Calculated properties

HSE06+rVV10 on r²SCAN+rVV10 geometries predicts that single Mo atom on suspended single-layer 1H-MoTe2 with one V_Te in the top face (remark: not checked against measurements; assumes that the spin changes freely; leaving the opening costs more) has a penetration barrier from above, relative to the landing site of 2.17 eV and a ΔE‡ for upward passage through the sheet, relative to the landing site on the lower face of 2.17 eV.
RPBE on r²SCAN+rVV10 geometries predicts that a single cadmium atom on free-standing graphene with a V2(555-777) defect (remark: not checked against measurements) has a penetration barrier through the sheet from the landing site of 7.70 eV.
HSE06+rVV10 on r²SCAN+rVV10 geometries gives one Zr atom on substrate-free monolayer 1H-MoSe2 with an isolated O_Se point defect in the top Se sublayer (remark: not checked against measurements; the top is a crossing of two electronic states; a trap on the path costs more to leave; from below, a trap on the path costs more to leave; the highest hop lies on one face, not in the crossing) a penetration barrier from above, relative to the landing site of 1.67 eV and a ΔE‡ for upward passage through the sheet, relative to the landing site on the lower face of 0.17 eV.
HSE06+rVV10 on r²SCAN+rVV10 geometries predicts that one Cd atom on free-standing monolayer 1T-SnS2 with one S vacancy in the upper face (remark: not checked against measurements; may not be converged; a trap on the path costs more to leave; from below, a trap on the path costs more to leave) has a penetration barrier from above, relative to the landing site of 1.15 eV and a ΔE‡ for upward passage through the sheet, relative to the landing site on the lower face of 0.72 eV.
rev-vdW-DF2 on r²SCAN+rVV10 geometries predicts that one O atom on free-standing graphene with a divacancy whose 4 rim atoms each carry one H (remark: r2SCAN+rVV10 missed the one such barrier measured; a trap on the path costs more to leave; only between two bound sites, not for getting free; partly strain, at r2SCAN+rVV10's lattice constant) has a penetration barrier through the sheet from the landing site of 0.91 eV.
HSE06-D3(BJ) on r²SCAN+rVV10 geometries predicts that one Br atom on free-standing graphene with a four-atom hole (one C and its three neighbours) (remark: r2SCAN+rVV10 missed the one such barrier measured; bonds of the sheet break open; partly strain, at r2SCAN+rVV10's lattice constant) has a penetration barrier through the sheet from the landing site of 0.71 eV, a TS energy for crossing the sheet (free-atom reference) of -0.61 eV, an energy at the penetration saddle point, ½ Br2 reference of 0.54 eV and a TS energy for passing through the layer relative to the pristine-layer adatom of -0.03 eV.
r²SCAN+rVV10 on rev-vdW-DF2 geometries predicts that single Ca atom on suspended single-layer 1H-NbS2 with one V_S in the top face (remark: not checked against measurements; noisy, as this method makes the sheet falsely magnetic) has a penetration barrier from above, relative to the landing site of 4.24 eV and a ΔE‡ for upward passage through the sheet, relative to the landing site on the lower face of 4.24 eV.
rev-vdW-DF2 on r²SCAN+rVV10 geometries gives a single B atom on free-standing single-layer 1H-WS2 with a monovacancy in the upper S plane (remark: r2SCAN+rVV10 missed the one such barrier measured; bonds of the sheet break open; only between two bound sites, not for getting free; partly strain, at r2SCAN+rVV10's lattice constant) a barrier to pass through the sheet from where it lands, from above of 2.90 eV and a ΔE‡ for passage from below, landing-site reference of 0.94 eV.